Computed values

the reaction HCOO* → CO2* + H* on Ru(10-15) by RPBE//rev-vdW-DF2 (remark: not checked against measurements) → reaction energy (each species adsorbed separately) 0.50 eV